(11-20) ordered MgS0.8Te0.2 surface (R-3m, rhombohedral), 5.7 Å film by RPBE => EA 3.8 eV
(010) Sn2Sb2Se5 surface (Cm, monoclinic), 8.9 Å film by r²SCAN => EA 4.6 eV
Ga2GeTe (R3m), (11-20) surface, 8.3 Å film by r2SCAN+D3(BJ) => EA 4.1 eV
(11-20) ordered Mg0.5Zn0.5O surface (P3m1, trigonal), 8.2 Å film by HSE06@PBE => EA 3.3 eV
(100) ordered GaAs0.8Sb0.2 surface (Imm2, orthorhombic), 4.1 Å film by GGA-PBEsol => EA 3.8 eV
beta-Y2Si2O7 (C2/m), (110) surface, 5.4 Å film by GGA-PBEsol => EA 2.4 eV
(100) ordered In0.8Ga0.2P0.4As0.6 surface (Imm2, orthorhombic), 6.4 Å film by r²SCAN => EA 4.5 eV
(100) AlGa2NAs2 surface (Imm2, orthorhombic), 3.7 Å film by GGA-PBE => EA 4.3 eV
KO4Cl, slab cut parallel to the (001) plane, about 7 Å thick by GGA-PBE => EA 1.9 eV
K2Pb2Si2O7 (P-3), (10-10) surface, 9.9 Å film by GGA-PBE => EA 1.4 eV
GeBiSbTe4 (R3m, rhombohedral), two-dimensional (2D) nanosheet, 1 layer by LDA (remark: doubtful) => EA 5.0 eV
InSc2N3 (P3m1), (11-20) surface, 3.4 Å film by LDA => EA 2.9 eV
(11-20) AlCuNCl surface (P3m1, trigonal), 6.5 Å film by GGA-PBE => EA 3.8 eV
germania, slab cut parallel to the (001) plane, about 9 Å thick, with S for the outermost O by HSE => EA 5.0 eV
ordered Sb2S1.5Se1.5 (Pmc21, orthorhombic), two-dimensional (2D) nanosheet, 1 layer by PBE0@PBE (remark: doubtful) => EA 3.7 eV
β-HgS (F-43m), (110) surface, 22.9 Å film by HSE => EA 5.2 eV
(100) tetragonal hafnia surface, 5.3 Å film by HSE06@PBE => EA 1.6 eV; vs expt.: HfO2 (phase not stated): electron affinity 2.5 eV
BiSbSeTe2 (C2/m), sheet, 2 layers by PBE+D3(BJ) => EA 4.5 eV
(10-10) ordered Ge0.75Si0.25 surface (P63mc, hexagonal), 6.9 Å film, hydrogen-capped by GGA-PBEsol => EA 3.6 eV
ZrHf2S6 (C2/m, monoclinic), two-dimensional (2D) nanosheet, 2 layers by GGA-PBE => EA 5.4 eV
SnSeS (P1, triclinic), two-dimensional (2D) nanosheet, 1 layer by PBE+D3(BJ) (remark: doubtful) => EA 5.2 eV
In2NAs (P3m1), (11-20) surface, 3.9 Å film by GGA-PBEsol => EA 3.8 eV
3R-MoSSe (R3m, rhombohedral), two-dimensional (2D) nanosheet, 2 layers by optB86b-vdW (remark: doubtful) => EA 3.8 eV
(11-20) SnSi5 surface (P3m1, trigonal), 8.0 Å film, hydrogen-capped by HSE06@PBE => EA 3.2 eV